crystal; space group; system; theory; remark; result
Ge (Fd-3m) with Bi on 1.56% of the Ge sites (6.8×10²⁰ cm⁻³); -; periodic array of neutral dopants, at the undoped r2SCAN lattice, no spin-orbit coupling, conduction band edge taken at L; HSE06 on r²SCAN geometries; not checked against measurements; "energy of the conduction valley at Γ relative to the band edge (undoped host) -0.042 eV; change on doping in the energy of the conduction valley at Γ relative to the band edge 0.028 eV; energy of the conduction valley at 0.81 of the way from Γ to X relative to the band edge (undoped host) 0.322 eV; change on doping in the energy of the conduction valley at 0.81 of the way from Γ to X relative to the band edge 0.006 eV"
wurtzite Ga0.75Sc0.25N alloyed with In at 12.5% of the cation sites; -; cell and ions relaxed to zero stress, single Ga30Sc12In6N48 SQS cell; r²SCAN+rVV10; not checked against measurements; "lattice constant a 3.310 Å; lattice constant c 5.261 Å"
alpha-Al2O3; -; aluminum-site iron (FeAl), charge 0, spin 5/2, about C3 symmetry, nucleus: Al with 6 O at 1.85 to 1.98 Å, 3.47 Å from the atom with the most spin, mean of 3 alike; hybrid DFT (HSE06); the isotropic part lacks core polarization; "principal ²⁷Al hyperfine value (smallest in size) 0.35 MHz; principal ²⁷Al hyperfine value (middle in size) 0.46 MHz; principal ²⁷Al hyperfine value (largest in size) 2.15 MHz"
Al3Ta; I4/mmm; interstitial oxygen (O_i), D0_22 structure; DFT (r2SCAN); not checked against measurements; "formation energy relative to that of O's most stable site (extreme Al-rich limit, where a native defect costs no energy) 2.04 eV; formation energy relative to that of O's most stable site (extreme Ta-rich limit, where a native defect costs no energy) 0.00 eV; formation energy relative to that of O's most stable site (chemical potentials midway between their two extremes) 0.81 eV"
the gas-phase dissociation SiH3F → SiH3 + F; -; -; r²SCAN-D4//ωB97X-D3(BJ); not checked against measurements; bond dissociation energy at 0 K 6.25 eV
an isolated pair of neutral Ba and Ir atoms; -; lowest electronic state found, relative to the separate atoms; scalar-relativistic CCSD(T); "not checked against measurements; less sure, as one determinant describes the pair poorly"; "interaction energy (0.6 Å apart) 2515.0 eV; interaction energy (0.8 Å apart) 869.2 eV; interaction energy (0.9 Å apart) 539.2 eV"
3C-SiC; F-43m; In on C's site, charge +2, 3 unpaired electrons, no free-carrier scattering; r²SCAN + T-matrix and Boltzmann transport; "this method missed its lab check on dopants that give free carriers; the defect's scattering is probably a little low; leaves out scattering by the defect's spin or reorientation; may not be converged in the phonon mesh"; "threshold defect concentration (lowering the lattice thermal conductivity at 300 K by 10%) 3e+18 cm⁻³; threshold defect concentration (lowering the lattice thermal conductivity at 300 K by 50%) 4.6e+19 cm⁻³"
pristine (111) facet of Au; -; ordered monolayer of the thiol C18H38S (R-SH → RS* + ½ H2, R = octadecyl), coverage 4.58 molecules nm⁻², 1 per surface cell; rev-vdW-DF2; "this kind of calculation missed its lab check; without the metal adatoms that real thiolates bind; such tilts were far too large; without the herringbone reconstruction"; tilt of the tails from the surface normal 38 degrees
bare W(110); -; "HfCl4 adsorbed on a full inhibitor layer of C6H6 (bound by C6H6 → C6H5* + ½ H2; 2.7 per nm²), 1.48 nm² cell"; optB88-vdW//r²SCAN+rVV10; not checked against measurements; molecular adsorption energy (negative if bound) -0.68 eV
the gas-phase ion-pair formation e⁻ + Zn(dmae)2 → Zn(dmae)⁻ (rearranged) + dmae⁺ (rearranged) + e⁻; -; dmae: 2-dimethylaminoethoxo; PBE0-D3(BJ)//ωB97X-D3(BJ); not checked against measurements; thermochemical threshold energy at 0 K 7.84 eV
surface reaction SiF2_ads → SiF_ads + F_ads on Mo(110) with 14.3 × 10¹⁴ cm⁻² of preadsorbed Si; -; surface cell area 1.12 nm²; rev-vdW-DF2; "this method missed its lab check on clean surfaces' barriers; the saddle has no imaginary mode on a rigid slab"; "activation barrier from the adsorbed reactant 0.76 eV; reverse activation barrier from the separately adsorbed products 0.67 eV; energy of the transition state relative to the gas-phase reactant -0.89 eV; energy of the transition state less that on the clean surface, both relative to the gas 1.21 eV"
the aqueous cleavage of the Sn-O bond of Sn(CH3)(OH)2-OSn(OH)2CH3 (a cluster model of a tin-oxo resist) by two HF; -; 3 further explicit waters, etchant at 1 mol/L, its parts already together, a path on which the metal first binds the new group; LC-ωPBE-D3(BJ)/SMD//B3LYP-D4; "this method missed its lab check; includes the metal's uptake of water; the metal may hold too few waters; forms with a further bridge, which can be much lower, were left out"; "Gibbs energy of the fourth intermediate relative to the separated reactants (with the bond whole and a new group other than water on the metal, 25 °C) -58.3 kJ/mol; Gibbs energy of the fifth transition state relative to the separated reactants (Sn-O breaks, 25 °C) -33.2 kJ/mol; Gibbs energy of the product complex relative to the separated reactants (25 °C) -46.1 kJ/mol"
bare AlN(10-10); -; "C atom (in C2H3O2; bonded to 2 O and C) of reacted acetic acid (split into C2H3O2 (on Al) and H (on N)), coverage 1.08 per nm²"; r²SCAN ΔSCF on r²SCAN+rVV10 geometries; "not checked against measurements; other products may be lower"; initial-state part of the C 1s shift (relative to C bonded to 2 O and C in gaseous AcOH) 1.19 eV
isolated neutral S–Cl atom pair; -; lowest electronic state found, relative to the separated-atom limit; scalar-relativistic PBE0; not checked against measurements; "interaction energy (0.15 Å apart) 9743.6 eV; interaction energy (0.2 Å apart) 5604.1 eV; interaction energy (0.25 Å apart) 3531.2 eV; interaction energy (0.3 Å apart) 2412.4 eV; interaction energy (0.35 Å apart) 1749.9 eV; interaction energy (0.4 Å apart) 1246.1 eV"
clean Ga-adatom GaN(0001)-(2×2) surface; -; neutral In atom on Ga's site, 1.05 nm² surface cell; rev-vdW-DF2//r²SCAN+rVV10; r2SCAN+rVV10 missed its lab check; "segregation energy from the fifth atomic layer to an adatom's place (negative if favourable) -1.37 eV; segregation energy from the fifth atomic layer to the top atomic layer (a site that bears an adatom) (negative if favourable) -0.81 eV; segregation energy from the fifth atomic layer to the top atomic layer (a threefold site) (negative if favourable) -0.59 eV; segregation energy from the fifth atomic layer to the third atomic layer (negative if favourable) -0.03 eV"
amorphous In-Ga-Zn-O (In:Ga:Zn = 4:1:1); -; "Zn atom (bonded to 5 O; to 6 O without the defect; 3.84 Å from the defect) at an O vacancy holding one H (charge +1; as H on metal; the missing O was bonded to 4 In; nearest metals In at 2.0 Å, In at 2.3 Å, In at 2.6 Å, In at 2.6 Å and In at 3.5 Å)"; LAK on r²SCAN geometries; "such values missed their lab check; a learned potential made the glass"; quadrupole coupling C_Q of ⁶⁷Zn 15.7 MHz
C-type Dy2O3; -; interstitial chlorine (Cl_i); DFT (r2SCAN); the guest may have taken a host atom's site; "Bader charge of the Cl atom (defect charge 0) -0.74 e; Bader charge of the Cl atom (defect charge -1) -0.74 e"
Ir growth on Ir(111) by thermal ALD with alternating pulses of Ir(C2H4)2(acac) and O2; -; doses: 10 Pa for 2 s then 100 Pa for 10 s, with 5 s purges, acac: acetylacetonate; a mean-field microkinetic model on optB88-vdW//rev-vdW-DF2 (worse than guessing on published processes); "this model missed its lab check; the model has no sink for the precursor's carbon, so any that stays limits growth; no growth of Ir, with solid C favoured; that may be false, as this functional puts deposition too far uphill; not yet steady"; net Ir growth per cycle (100 °C) 0.00 atoms/nm²
gaseous CH3Si(O)(CH3)OSi(CH3)3; -; -; ωB97M-V//ωB97X-D3(BJ); not checked against measurements; adiabatic ionization energy (the cation is rearranged) 5.73 eV
gas-phase dissociative electron attachment e⁻ + C7F8 → C7F7⁻ (SMILES F[C](F)c1c(F)c(F)c(F)c(F)c1F) + F; -; parent molecule: octafluorotoluene; ωB97M-V//ωB97X-D3(BJ); not checked against measurements; thermochemical threshold energy at 0 K 3.39 eV
a-InGaZnO4 (cooling rate 3 K/ps); -; "O atom (neighbours Ga at 1.95 Å (which has 4 O), Ga at 2.00 Å (4 O), In at 2.07 Å (4 O), Zn at 2.11 Å (5 O); 2.44 Å from the defect) at an O vacancy (charge +2; the missing O was bonded to 2 In, 1 Ga and 1 Zn; nearest metals Zn at 2.0 Å, In at 2.4 Å, Ga at 2.6 Å, In at 2.8 Å and Zn at 3.2 Å)"; HSE06 on r²SCAN geometries; "such values missed their lab check; a learned potential made the glass"; "quadrupole coupling C_Q of ¹⁷O -3.21 MHz; field-gradient asymmetry η 0.63"
gas-phase reaction Y(thd)3 → Y(thd)2 + thd; -; thd: 2,2,6,6-tetramethyl-3,5-heptanedionato; a collision-limit estimate on PBE0-D3(BJ); "not checked against measurements; the functionals disagree widely"; "log10 of an upper bound on the high-pressure rate constant in s⁻¹ (200 °C) -34.9; log10 of an upper bound on the high-pressure rate constant in s⁻¹ (300 °C) -25.1; log10 of an upper bound on the high-pressure rate constant in s⁻¹ (400 °C) -18.2"
P42/nmc tetragonal HfO2, Mn on 9.38% of cation sites, compensating O vacancies on 4.69% of O sites; -; cell and ions relaxed to zero stress, single Hf29Mn3O61 SQS cell; DFT (PBEsol); "the same calculation in r2SCAN+rVV10 missed its lab check; the polar phase is strongly distorted; the tetragonal cell is distorted, and is tetragonal only on average"; energy relative to the polar Pca21 phase -11.2 meV per formula unit
hcp Os (30-32)[1-210] symmetric tilt grain boundary; -; -; DFT (r2SCAN); not checked against measurements; "work of separation to the crystal's plain, relaxed faces 5.56 J/m²; work of cleaving the perfect crystal on the boundary's planes 7.65 J/m²"